First-principles data

With r2SCAN meta-GGA, we obtain for LuScGa4S8 (C2/m) a Debye characteristic temperature from elastic data of 303.5 K.

Calculations on Zr2TaRh (P4/mmm) with HSE06 hybrid DFT yield a Debye characteristic temperature from elastic data of 311.6 K.

Calculations on ordered Ge₀.₂₅Si₀.₇₅ (P6̄m2, No. 187) with r2SCAN meta-GGA yield a Debye characteristic temperature from elastic data of 549.4 K.

Calculations on Zn3Al (Cmmm) with AM05 yield a Debye characteristic temperature from elastic data of 359.1 K.

Calculations on MnCr₂S₄ (P1̄, No. 2) with PET-OMat-S (machine-learned potential) (remark: doubtful) yield a Debye characteristic temperature from elastic data of 383.6 K.

Calculations on CaSiN₂ (I4̄2d, No. 122) with DFT (PBEsol) yield a Debye characteristic temperature from elastic data of 700.3 K.

With DFT (PBEsol), we obtain for ordered Ta₀.₅Nb₀.₅As₀.₂₅Sb₀.₇₅ (Pmm2, No. 25) a Debye characteristic temperature from elastic data of 314.9 K.

Calculations on ordered Sn₀.₂Ge₀.₁Si₀.₇ (Imm2, No. 44) with DFT (PBEsol) yield a Debye characteristic temperature from elastic data of 416.2 K.

Calculations on Sr5MgSe6 (C2/m) with PET-MAD-S 1.6 (machine-learned potential) yield a Debye characteristic temperature from elastic data of 281.7 K.

Calculations on MgGa₂O₄ (Cmcm, No. 63) with MACE-MPA-0+D3(BJ) (machine-learned potential) yield a Debye characteristic temperature from elastic data of 618.3 K.

Calculations on Ga₄BSb₅ (R3m, No. 160) with DFT (PBEsol) yield a Debye characteristic temperature from elastic data of 272.6 K.

With r2SCAN meta-GGA, we obtain for AsB₃O₆ (C2, No. 5) a Debye characteristic temperature from elastic data of 531.8 K.